Calculated properties

HSE06 + Boltzmann transport with a constant relaxation time run on tetragonal LaRh2P2 (space group P4/nmm), DFT-r2SCAN optimised crystal structure (remark: the same calculation in r2SCAN missed its lab check on Hall coefficients for a constant mean free path; so anisotropic that a polycrystal's value can lie far from the mean) finished: ordinary weak-field Hall coefficient at 295 K (negative if electron-like) (field along a) = 4.44 ×10⁻¹⁰ m³/C, ordinary weak-field Hall coefficient at 295 K (negative if electron-like) (field along c) = 3.22 ×10⁻¹⁰ m³/C, ordinary weak-field Hall coefficient at 295 K (negative if electron-like) (averaged over directions) = 4.03 ×10⁻¹⁰ m³/C